compound, space group, system, functional, frequency below which heat is carried (50%) [cm-1], frequency below which heat is carried (90%) [cm-1]
monoclinic I2 Mg1 O6, P21, at 300 K, r2SCAN meta-GGA, 43, 112
monoclinic Ca2 Mo1 O6 Zn1, P21/c, at 600 K, r2SCAN meta-GGA, 78, 275